{"compound": "Cr at the coincidence interface of Cu(111) with Ti-terminated TiN(111)", "system": "one solute atom per 0.66 nm², matched at 4:3 surface cells, rotated by 30°, TiN strained by -2.4% and -2.4%", "method": "RPBE", "remark": "not checked against measurements; an idealized interface, with no sites tried inside the TiN", "solute binding energy at the most stable site relative to a substitutional site in bulk Cu, negative if bound [eV]": -0.11}
{"compound": "fcc Cu Σ19(331)[1-10] STGB containing a solute In atom", "system": "solute coverage of one atom per 1.11 nm²", "method": "DFT-PBEsol", "remark": "the same calculation in r2SCAN missed its lab check", "solute binding energy at the most stable site relative to a substitutional site in bulk Cu, negative if bound [eV]": -0.48}
{"compound": "Y at the coincidence interface of Cu(111) with Ru(0001)", "system": "one solute atom per 0.72 nm², matched at 13:12 surface cells, rotated by 16.1°, Ru strained by -2.7% and -2.7%", "method": "DFT-r2SCAN", "remark": "not checked against measurements; an idealized interface, with no sites tried inside the Ru", "solute binding energy at the most stable site relative to a substitutional site in bulk Cu, negative if bound [eV]": -0.87}
{"compound": "interfacial Fe in the Cu(111)/bcc-Ta(110) coincidence-lattice supercell", "system": "one solute per 0.78 nm² of interface, lattice-matched at 14:10 surface cells with a 10.2° twist, mismatch strain of 3.1% and -2.7% taken up by Ta", "method": "DFT-PBEsol", "remark": "not checked against measurements; an idealized interface, with no sites tried inside the Ta", "solute binding energy at the most stable site relative to a substitutional site in bulk Cu, negative if bound [eV]": -0.41}